## surface reaction HCO_ads → CH_ads + O_ads on C54-type TiSi2(131) terminated by both Si and Ti atoms (axis convention a < b < c)
r2SCAN+rVV10//rev-vdW-DF2 results
remark: the same calculation in rev-vdW-DF2 missed its lab check
ETS − EIS, with the adsorbed reactant as initial state: 0.94 eV

## transition state of the gas-phase oxidative addition Cu(acac) + NH3 → CuH(acac)(NH2), triplet path; acac: acetylacetonate
ωB97X-D3(BJ) results
absolute frequency of the imaginary mode: 1634 cm⁻¹
sum of Hirshfeld charges on the atoms of the first reactant: 0.22 e
net spin population on the first reactant fragment: 1.18

## Ge(100)-(2×1) with H-saturated dimers (1 H on each dimer Ge), recoil ejection of Ge from the surface, 0 K, 1.28 nm² cell, one trajectory: Ge kicked outward along the normal with 10.96 eV, 4 Ge-Ge bonds to the surface, 2.72 Å below the topmost atom
r2SCAN molecular dynamics results
pull-back force on Ge at 90.62 fs: 1.56 eV/Å
pull-back force on Ge at 108.22 fs: 1.50 eV/Å
pull-back force on Ge at 130.22 fs: 1.28 eV/Å
pull-back force on Ge at 154.42 fs: 0.91 eV/Å
pull-back force on Ge at 185.22 fs: 0.72 eV/Å
pull-back force on Ge at 222.62 fs: 0.46 eV/Å

## monoclinic HfO2, sulfur substituting for oxygen paired with an oxygen vacancy (S_{O}–V_{O}), at O sites with 3 Hf neighbors (average 2.08 Å) and 3 Hf neighbors (average 2.08 Å), spin moment 0 μB in the +2 charge state and 1 μB in the +1 charge state, with the +1 charge state in a metastable structure
r²SCAN results
remark: it has rearranged away from the named sites; such values missed their lab check
relaxation energy in charge state +2, from the equilibrium geometry of charge state +1: 1.12 eV
Huang–Rhys factor in charge state +2, starting from the geometry of charge state +1: 44
effective phonon frequency ħΩ for charge state +2 in the +2/+1 configuration coordinate diagram: 21 meV
relaxation energy in charge state +1, from the equilibrium geometry of charge state +2: 0.87 eV
Huang–Rhys factor in charge state +1, starting from the geometry of charge state +2: 34
effective phonon frequency ħΩ for charge state +1 in the +2/+1 configuration coordinate diagram: 19 meV

## Ti-doped Σ5 (210)[001] symmetric tilt grain boundary in fcc Al, boundary loaded with 1.12 solute atoms per nm²
RPBE results
remark: the same calculation in r2SCAN missed its lab check
E_seg at the most stable site (reference: most stable site in bulk Al, negative = bound): -0.12 eV

## amorphous phase of In-Ga-Zn-O with 2:1:2 cation stoichiometry, In atom (bonded to 5 O; 3.92 Å from the defect) at an O vacancy holding one H (charge +1; as H on metal; the missing O was bonded to 2 In and 1 Zn; nearest metals In at 2.1 Å, Zn at 2.5 Å, Zn at 2.6 Å, In at 2.7 Å and Zn at 3.2 Å)
r²SCAN results
remark: not checked against measurements; a learned potential made the glass; without the cell's charged background, about 0.2 eV higher per unit of positive charge; with the core hole its sign may differ
initial-state In 1s core-level shift (CLS) from the mean In binding energy in the defect-free film: 0.04 eV
In 1s binding energy shift in the initial-state approximation, relative to the same atom without the defect: -0.12 eV

## rutile TiO2 (space group P42/mnm), Hg on Ti's site, charge -1, spin 1/2, about Ci symmetry, nucleus: Ti with 6 O at 1.91 to 1.99 Å, 3.56 Å from the atom with the most spin, mean of 2 alike
r2SCAN on HSE06 geometries results
remark: this charge is never the stable one
⁴⁷Ti quadrupolar coupling constant: -13.6 MHz
Voronoi spin population of the atom: 0.002 electrons

## ligand redistribution WH2(O)Cl2(g) + SiH4(g) → WH3(O)Cl(g) + SiH3Cl(g)
ωB97X-D3(BJ) (ωB97X-V for some structures) results
entropy of activation at 298 K and 1 bar (singlet pathway, from separated reactants): -147.6 J/(mol K)
ZPE contribution to ΔH‡ relative to the separated reactants on the singlet surface: 7.2 kJ mol⁻¹

## (0001) surface of ruthenium with every fcc hollow occupied by one hydrogen atom, F atom (bonded to Si; one of 2 alike) of intact adsorbed SiF2, surface coverage 0.99 nm⁻²
RPBE ΔSCF on r2SCAN+rVV10 geometries results
remark: not checked against measurements; a bond of the surface opens
F 1s binding energy shift relative to F bonded to Si in gas-phase SiF2 (work function of the adsorbate-free surface added): -2.73 eV

## amorphous Al2O3 film on amorphous In3GaZn2O8, Zn atom (bonded to 3 O at 1.99 to 2.12 Å and 1 Zn at 2.48 Å; 2.0 Å from the defect's centre; 7.3 Å into the amorphous In3GaZn2O8 from the other interface) at an O vacancy (charge 0; 6.8 Å into the amorphous In3GaZn2O8 from the interface) in a stack
PBEsol ΔSCF on HSE06 geometries results
remark: atoms' shifts narrowly missed their lab check; one small model of the interface; includes a wider rearrangement of the stack; atoms move off their sites
Zn 2p CLS vs. mean BE inside defect-free a-In3GaZn2O8: -0.15 eV
initial-state term of the Zn 2p XPS chemical shift, measured from the mean peak position within the amorphous In3GaZn2O8 layer of the model without the defect: 0.57 eV
final-state term in ΔEB(Zn 2p), taking the interior mean of the defect-free amorphous In3GaZn2O8 as zero: -0.72 eV

## wurtzite AlN (space group P63mc), Be on Al's site next to Zr on Al's site, in its lowest form at each charge
r²SCAN results
remark: not checked against measurements
ε(0/-1) − Ev: 4.48 eV
pressure coefficient of ε(0/-1) − EV: 11 meV/GPa
linear pressure coefficient of E_CBM − ε(0/-1): 31 meV/GPa

## Ga-site vacancy close to the HfO2/GaAs(110) interface, 5.0 Å deep in GaAs at the lower interface 2, GaAs(110)/HfO2, 4 As neighbours
HISS results
remark: one site in one model; a metastable level in HSE06; the defect moves or rebonds away from this site; the same calculation in HSE06 missed its lab check
Fermi level position above the GaAs VBM where the stable charge state changes between +3 and +2: 0.46 eV
Fermi level position above the GaAs VBM where the stable charge state changes between +1 and 0: 1.11 eV

## GaInO4Zn (space group P2/m), hafnium substituting for indium paired with the oxygen self-interstitial (Hf_{In}–O_{i}), cation-ordered model, 6-fold O-coordinated In site, mean neighbour distance 2.19 Å, spin moment 1 μB at charge +2 and 0 μB at charge +1
r2SCAN + one-dimensional multiphonon theory with HSE06 coupling results
remark: one charge would lose its carrier to a band; other routes probably dominate; such values missed their lab check badly, and real capture can be far faster
electron capture cross-section σn at 300 K via direct multiphonon emission, defect charge q = +2 before capture: 5.9e-20 cm²

## a-Al2O3 with F at an areal density of 7.2 × 10¹⁴ cm⁻², etch step HF(g) → F (on 1 Al) + H (on 1 O), with the surface's O-Al and O-Al parted (HF splitting its H-F bond, starting over Al and O), simulation box with 1.11 nm² in-plane area
r2SCAN+rVV10 results
remark: not checked against measurements; one patch of a glass that a learned potential made; the surface is metastable, as it has a lower form
forward barrier from the adsorbed state: 0.39 eV
transition-state energy relative to the separated reactants: -0.62 eV
activation energy of the reverse reaction: 0.78 eV

## carbon diffusion along the Σ11 (113)[1-10] symmetric tilt grain boundary in face-centered cubic copper
RPBE results
remark: the same calculation in r2SCAN missed its lab check
ΔE_seg (reference: most stable solute site in bulk Cu, negative = segregation favored): -0.54 eV

## amorphous In-Ga-Zn oxide (In:Ga:Zn = 3:2:1), O atom (bonded to 3 In; 2.36 Å from the defect) at interstitial H (charge -1; as a hydroxyl; nearest metals Ga at 2.4 Å, In at 2.5 Å, In at 2.8 Å, In at 3.0 Å and In at 3.6 Å)
r²SCAN results
remark: such values missed their lab check; a learned potential made the glass; it may ionize in a larger cell; metals trap two of the electrons, and in HSE06 such forms are almost never as stable as charge +1
¹⁷O quadrupole coupling C_Q (eQV_zz/h): 4.98 MHz
electric field gradient asymmetry parameter: 0.31

## CTa (space group Fm-3m), iridium substituting for tantalum (Ir_{Ta}), rich limits from the elemental reference phases or the onset of spontaneous vacancy formation, neglecting secondary compound phases
RPBE on r2SCAN geometries results
remark: not checked against measurements
defect formation energy of dissolved Ir, Ta-rich chemical potentials, bulk Ir reference: 3.35 eV
defect formation energy of dissolved Ir, C-rich chemical potentials, bulk Ir reference: 2.94 eV

## layered hexagonal Zn0.67Mg0.33O, held flat, with Si substituted on 4.17% of cation sites and 4.17% of cation sites left vacant for charge compensation, stress-free, Zn28Mg16Si2O48 SQS supercell, one configuration
HSE06 on r2SCAN+rVV10 geometries results
remark: not checked against measurements
E_VBM − E_VBM(wurtzite), aligned at the anions: 0.01 eV
conduction-band offset relative to the wurtzite phase, aligned at the anions: 0.07 eV

## amorphous In-Ga oxide (In:Ga = 3:1), O atom (bonded to 1 In and 2 Ga; 2.32 Å from the defect) at interstitial H (charge -1; as H on metal; nearest metals In at 1.8 Å, In at 2.3 Å, Ga at 2.4 Å, Ga at 2.6 Å and Ga at 2.9 Å)
r²SCAN results
remark: such values missed their lab check; a learned potential made the glass; it may ionize in a larger cell; usually not the lowest form at this charge
¹⁷O quadrupole coupling C_Q (eQV_zz/h): 5.73 MHz
electric field gradient asymmetry parameter: 0.19

## perovskite-phase SrTiO3 with Ba occupying 4 of the Sr sites in 8 formula units, one quasi-random cell, (111) film at -2% biaxial strain, space group Cc, pseudocubic axes a ≤ b ≤ c, single domain at 0 K and fixed strain
r2SCAN+rVV10 with PBEsol's Born charges and ε∞ results
remark: this method missed its lab check; functionals disagree over twofold along one direction; functionals disagree on whether it's polar; for one orientation of the dopants; the cell is polar, so this may be a frozen ferroelectric's response; omits the quantum motion that keeps real SrTiO3 non-polar
mean zero-frequency dielectric permittivity ε(0): 153
through-thickness static relative permittivity: 147
static relative permittivity along the a axis: 150
static κ along the b axis: 150
static permittivity εc: 158

## α-quartz O2Si (space group P3221), aluminum substituting for silicon paired with lithium in an interstitial position (Al_{Si}–Li_{i}), charge +1, spin 1/2, about C1 symmetry, nucleus: O with 2 Si at 1.59 to 1.64 Å, 2.58 Å from the atom with the most spin
HSE results
remark: HSE06, which gave the structure, may spread the hole too far
isotropic ¹⁷O hyperfine constant A_iso: -1.85 MHz
¹⁷O anisotropic HFCC A_aniso (A∥ = A_iso + 2A_aniso): -8.13 MHz
nuclear quadrupole coupling constant of ¹⁷O: -5.16 MHz
asymmetry parameter η: 0.28
Voronoi spin population of the atom: 0.043 electrons
spin-up minus spin-down s occupation in the atom's PAW sphere: 0.001 electrons

## the aqueous reaction HF + Ge(OH)2(GeH3)(OGeH3) → GeH3(OH) + GeF(OH)2(GeH3), undissociated molecules at 1 mol/L in pure water, no explicit solvent
r2SCAN-D4/SMD//B3LYP-D4 results
remark: checked against only a few measurements; the continuum hydrates HF too weakly
ΔrG(25 °C): -36.4 kJ mol⁻¹

## zircon-type O4SiZr, fluorine substituting for oxygen paired with hydrogen in an interstitial position (F_{O}–H_{i}), charge -1, spin 1/2, about C1 symmetry, nucleus: O with 1 Si at 1.61 Å and 2 Zr at 2.19 Å, 2.19 Å from the atom with the most spin, the higher in isotropic coupling's size of 2 such
PBEsol on HSE06 geometries results
isotropic ¹⁷O hyperfine constant A_iso: 3.47 MHz
¹⁷O anisotropic HFCC A_aniso (A∥ = A_iso + 2A_aniso): -0.81 MHz
Voronoi spin population of the atom: 0.024 electrons

## 4H-SiC (space group P63mc), P on Si's site next to a vacancy of Si, on the hexagonal site of Si and the quasi-cubic site of Si, net spin 3 μB at charge 0 and 2 μB at charge -1, in a metastable form at charge 0
HISS + one-dimensional multiphonon theory with HSE06 coupling results
remark: from an extrapolated curve; other routes probably dominate; such values missed their lab check badly, and real capture can be far faster
σp (direct multiphonon, 300 K, q = -1): 2.6e-23 cm²